DFT results

CaPdIn (space group Pnma) by DFT-r2SCAN => Pd 4d PDOS per atom integrated over occupied states 9.5, palladium 4d band centre (filled states only, Fermi level at zero) -3.03 eV, In 5s PDOS per atom integrated over occupied states 1.4, indium 5s band centre (filled states only, Fermi level at zero) -5.57 eV, In 5p PDOS per atom integrated over occupied states 2.5, indium 5p band centre (filled states only, Fermi level at zero) -2.32 eV